First-principles data

DFT-PBEsol predicts that polar orthorhombic (Pca21) Hf0.5Zr0.5O2 with Y on 12.5% of the cation sites, Ti on 6.25% of the cation sites and compensating vacancies on 3.12% of the O sites (stress-free, one quasi-random Hf13Zr13Y4Ti2O62 cell) (remark: not checked against measurements; the polar phase is strongly distorted) has an average ion-clamped dielectric constant ε$_{∞}$ of 5.26. DFT-r2SCAN predicts that monoclinic (P21/c) ZrO2 with La on 12.5% of the cation sites and compensating vacancies on 3.12% of the O sites, with the dopants filling adjacent cation planes in turn, normal to the polar phase's a axis (Zr$_{28}$La$_{4}$O$_{62}$ supercell, zero stress) (remark: not checked against measurements) has an average ion-clamped dielectric constant ε$_{∞}$ of 4.77. r²SCAN+rVV10 predicts that tetragonal (P42/nmc) HfO2 (clamped to the polar phase's (111) plane at -1% biaxial strain, in its own lowest orientation) (remark: not checked against measurements) has an average ion-clamped dielectric constant ε$_{∞}$ of 4.77. DFT-PBEsol predicts that tetragonal P42/nmc HfO$_{2}$ co-doped with V on 3.12% of cation sites and N on 1.56% of anion sites (0 GPa, Hf$_{31}$VO$_{63}$N quasirandom supercell, single configuration) (remark: not checked against measurements; the tetragonal cell is distorted, and is tetragonal only on average) has an average ion-clamped dielectric constant ε$_{∞}$ of 5.23. r²SCAN+rVV10 gives Ga+Nb co-substituted ZrO$_{2}$ with the tetragonal P42/nmc structure (cation-site fractions: 3.12% Ga, 3.12% Nb) (0 GPa, Zr$_{30}$GaNbO$_{64}$ quasirandom supercell, single configuration) (remark: not checked against measurements) an average ion-clamped dielectric constant ε$_{∞}$ of 5.11. DFT-PBEsol predicts that monoclinic P21/c Hf$_{0.5}$Zr$_{0.5}$O$_{2}$ co-doped with La (3.12%) and Ta (3.12%) on the cation sublattice (0 GPa, Hf$_{15}$Zr$_{15}$LaTaO$_{64}$ quasirandom supercell, single configuration) (remark: not checked against measurements) has an average ion-clamped dielectric constant ε$_{∞}$ of 5.16. DFT (LDA) predicts that monoclinic P21/c Hf$_{0.5}$Zr$_{0.5}$O$_{2}$ co-doped with Ga (6.25%) and Ta (6.25%) on the cation sublattice (0 GPa, Hf$_{14}$Zr$_{14}$Ga$_{2}$Ta$_{2}$O$_{64}$ quasirandom supercell, single configuration) (remark: not checked against measurements) has an average ion-clamped dielectric constant ε$_{∞}$ of 5.18. DFT (LDA) predicts that tetragonal (P42/nmc) Hf0.5Zr0.5O2 with Be on 3.12% of the cation sites and compensating vacancies on 1.56% of the O sites (clamped to the polar phase's (001) plane at -2% biaxial strain, in its own lowest orientation, one quasi-random Zr16Hf15BeO63 cell) (remark: not checked against measurements) has an average ion-clamped dielectric constant ε$_{∞}$ of 5.33. r²SCAN+rVV10 predicts that monoclinic P21/c Hf$_{0.5}$Zr$_{0.5}$O$_{2}$ with 6.25% cation-site Eu doping and 1.56% of O sites vacant for charge compensation (0 GPa, Hf$_{15}$Zr$_{15}$Eu$_{2}$O$_{63}$ quasirandom supercell, single configuration) (remark: not checked against measurements) has an average ion-clamped dielectric constant ε$_{∞}$ of 4.68. DFT-HSE06 gives m-HfO$_{2}$ (space group P21/c) with substitutional Sc at 6.25% of cation sites and F at 3.12% of anion sites (0 GPa, Hf$_{30}$Sc$_{2}$O$_{62}$F$_{2}$ quasirandom supercell, single configuration) (remark: not checked against measurements) an average ion-clamped dielectric constant ε$_{∞}$ of 4.20. DFT (LDA) gives monoclinic P21/c HfO$_{2}$ co-doped with Al (12.5%) and Ta (12.5%) on the cation sublattice (0 GPa, Hf$_{24}$Al$_{4}$Ta$_{4}$O$_{64}$ quasirandom supercell, single configuration) (remark: not checked against measurements) an average ion-clamped dielectric constant ε$_{∞}$ of 4.99. DFT-r2SCAN predicts that magnesium-doped tetragonal HfO$_{2}$ (space group P42/nmc) with Mg on 3.12% of its cation sites and compensating vacancies on 1.56% of its O sites (film constrained in plane to the (111) net of the polar phase, biaxially strained by -1%, own lowest-energy orientation, alloy modeled by one Hf$_{31}$MgO$_{63}$ SQS) (remark: not checked against measurements; the tetragonal cell is distorted, and is tetragonal only on average) has an average ion-clamped dielectric constant ε$_{∞}$ of 4.66. DFT-HSE06 predicts that monoclinic P21/c Hf$_{0.5}$Zr$_{0.5}$O$_{2}$ with 3.12% cation-site Mn doping and 1.56% of O sites vacant for charge compensation (0 GPa, Zr$_{16}$Hf$_{15}$MnO$_{63}$ quasirandom supercell, single configuration) (remark: not checked against measurements) has an average ion-clamped dielectric constant ε$_{∞}$ of 4.36. r²SCAN+rVV10 predicts that La+Ta co-substituted ZrO$_{2}$ with the tetragonal P42/nmc structure (cation-site fractions: 12.5% La, 12.5% Ta) (0 GPa, Zr$_{24}$La$_{4}$Ta$_{4}$O$_{64}$ quasirandom supercell, single configuration) (remark: not checked against measurements; the tetragonal cell is distorted, and is tetragonal only on average) has an average ion-clamped dielectric constant ε$_{∞}$ of 5.05. r²SCAN+rVV10 gives barium-doped tetragonal Hf$_{0.5}$Zr$_{0.5}$O$_{2}$ (space group P42/nmc) with Ba on 3.12% of its cation sites and compensating vacancies on 1.56% of its O sites (film constrained in plane to the (111) net of the polar phase, biaxially strained by -1%, own lowest-energy orientation, alloy modeled by one Zr$_{16}$Hf$_{15}$BaO$_{63}$ SQS) (remark: not checked against measurements; the tetragonal cell is distorted, and is tetragonal only on average) an average ion-clamped dielectric constant ε$_{∞}$ of 4.90. DFT-r2SCAN gives In+Ta co-substituted Hf$_{0.5}$Zr$_{0.5}$O$_{2}$ with the tetragonal P42/nmc structure (cation-site fractions: 6.25% In, 6.25% Ta) (0 GPa, Hf$_{14}$Zr$_{14}$In$_{2}$Ta$_{2}$O$_{64}$ quasirandom supercell, single configuration) (remark: not checked against measurements) an average ion-clamped dielectric constant ε$_{∞}$ of 4.91. r²SCAN+rVV10 gives tetragonal (P42/nmc) HfO2 with Al on 12.5% of the cation sites, Ti on 6.25% of the cation sites and compensating vacancies on 3.12% of the O sites (stress-free, one quasi-random Hf26Al4Ti2O62 cell) (remark: not checked against measurements; the tetragonal cell is distorted, and is tetragonal only on average) an average ion-clamped dielectric constant ε$_{∞}$ of 4.60. DFT (LDA) predicts that tetragonal (P42/nmc) ZrO2 with Ga on 6.25% of the cation sites and compensating vacancies on 1.56% of the O sites (clamped to the polar phase's (001) plane at -3% biaxial strain, in its own lowest orientation, one quasi-random Zr30Ga2O63 cell) (remark: not checked against measurements) has an average ion-clamped dielectric constant ε$_{∞}$ of 5.49. DFT (LDA) predicts that monoclinic (P21/c) HfO$_{2}$ where Y and Si occupy 6.25% and 3.12% of the cation sites and compensating vacancies occupy 1.56% of the O sites (0 GPa, Hf$_{29}$Y$_{2}$SiO$_{63}$ quasirandom supercell, single configuration) (remark: not checked against measurements) has an average ion-clamped dielectric constant ε$_{∞}$ of 4.85. DFT-HSE06 predicts that polar orthorhombic (Pca21) HfO2 with Sn on 12.5% of the cation sites (stress-free, one quasi-random Hf28Sn4O64 cell) (remark: not checked against measurements) has an average ion-clamped dielectric constant ε$_{∞}$ of 4.38. r²SCAN+rVV10 predicts that strontium-doped tetragonal ZrO$_{2}$ (space group P42/nmc) with Sr on 6.25% of its cation sites and compensating vacancies on 3.12% of its O sites (film constrained in plane to the (111) net of the polar phase, biaxially strained by +2%, own lowest-energy orientation, alloy modeled by one Zr$_{30}$Sr$_{2}$O$_{62}$ SQS) (remark: not checked against measurements; the tetragonal cell is distorted, and is tetragonal only on average) has an average ion-clamped dielectric constant ε$_{∞}$ of 4.92. DFT-HSE06 gives P42/nmc Al:ZrO$_{2}$ (12.5% Al on the cation sublattice, 3.12% compensating V_O on the O sublattice, dopants filling adjacent (010) cation planes in sequence, indexed in the polar-phase cell) (Zr$_{28}$Al$_{4}$O$_{62}$ supercell, zero stress) (remark: not checked against measurements) an average ion-clamped dielectric constant ε$_{∞}$ of 4.52. DFT-PBEsol predicts that Hf$_{0.5}$Zr$_{0.5}$O$_{2}$ (polar orthorhombic, No. 29) doped with Y and W on 12.5% and 6.25% of the cation sites respectively (0 GPa, Hf$_{13}$Zr$_{13}$Y$_{4}$W$_{2}$O$_{64}$ quasirandom supercell, single configuration) (remark: not checked against measurements) has an average ion-clamped dielectric constant ε$_{∞}$ of 5.35. DFT-HSE06 predicts that P21/c Hf$_{0.5}$Zr$_{0.5}$O$_{2}$ with 6.25% of the cations replaced by Te (0 GPa, Hf$_{15}$Zr$_{15}$Te$_{2}$O$_{64}$ quasirandom supercell, single configuration) (remark: not checked against measurements) has an average ion-clamped dielectric constant ε$_{∞}$ of 4.48. r²SCAN+rVV10 predicts that Hf$_{0.5}$Zr$_{0.5}$O$_{2}$ in the tetragonal P42/nmc phase with 18.8% tin substitution on the cation sublattice (0 GPa, Hf$_{13}$Zr$_{13}$Sn$_{6}$O$_{64}$ quasirandom supercell, single configuration) (remark: not checked against measurements) has an average ion-clamped dielectric constant ε$_{∞}$ of 4.80. DFT-r2SCAN gives monoclinic P21/c HfO$_{2}$ with 18.8% cation-site Nd doping and 4.69% of O sites vacant for charge compensation (0 GPa, Hf$_{26}$Nd$_{6}$O$_{61}$ quasirandom supercell, single configuration) (remark: not checked against measurements) an average ion-clamped dielectric constant ε$_{∞}$ of 4.43. DFT-PBEsol gives monoclinic P21/c HfO$_{2}$ co-doped with Lu (12.5%) and Ta (12.5%) on the cation sublattice (0 GPa, Hf$_{24}$Lu$_{4}$Ta$_{4}$O$_{64}$ quasirandom supercell, single configuration) (remark: not checked against measurements) an average ion-clamped dielectric constant ε$_{∞}$ of 5.04. DFT (LDA) gives monoclinic (P21/c) Hf$_{0.5}$Zr$_{0.5}$O$_{2}$ where Gd and Ge occupy 12.5% and 6.25% of the cation sites and compensating vacancies occupy 3.12% of the O sites (0 GPa, Hf$_{13}$Zr$_{13}$Gd$_{4}$Ge$_{2}$O$_{62}$ quasirandom supercell, single configuration) (remark: not checked against measurements; the cell is held, and may deform if free) an average ion-clamped dielectric constant ε$_{∞}$ of 4.98. DFT (LDA) predicts that monoclinic P21/c HfO$_{2}$ co-doped with In (6.25%) and Ta (6.25%) on the cation sublattice (0 GPa, Hf$_{28}$In$_{2}$Ta$_{2}$O$_{64}$ quasirandom supercell, single configuration) (remark: not checked against measurements) has an average ion-clamped dielectric constant ε$_{∞}$ of 5.04. DFT-PBEsol predicts that monoclinic P21/c HfO$_{2}$ with 18.8% cation-site Sm doping and 4.69% of O sites vacant for charge compensation (0 GPa, Hf$_{26}$Sm$_{6}$O$_{61}$ quasirandom supercell, single configuration) (remark: not checked against measurements) has an average ion-clamped dielectric constant ε$_{∞}$ of 4.80. DFT-PBEsol gives monoclinic P21/c Hf$_{0.75}$Zr$_{0.25}$O$_{2}$ with 6.25% cation-site Sr doping and 3.12% of O sites vacant for charge compensation (0 GPa, Hf$_{23}$Zr$_{7}$Sr$_{2}$O$_{62}$ quasirandom supercell, single configuration) (remark: not checked against measurements) an average ion-clamped dielectric constant ε$_{∞}$ of 4.92. DFT-HSE06 predicts that polar orthorhombic HfO$_{2}$ (space group 29) with cation-site Er at 6.25% and compensating O vacancies on 1.56% of the O sublattice (0 GPa, Hf$_{30}$Er$_{2}$O$_{63}$ quasirandom supercell, single configuration) (remark: not checked against measurements) has an average ion-clamped dielectric constant ε$_{∞}$ of 4.36.